chalcopyrite cadmium silicon arsenide
functional: r2SCAN
shallow-donor binding energy in the hydrogenic effective-mass approximation: 5.6 meV
hydrogenic donor radius: 92.3 Å
ε_static (point-charge screening): 13.9

Sr3BeO4 (R-3c)
functional: r2SCAN
shallow-donor binding energy in the hydrogenic effective-mass approximation: 63.9 meV
hydrogenic donor radius: 9.2 Å
ε_static (point-charge screening): 12.5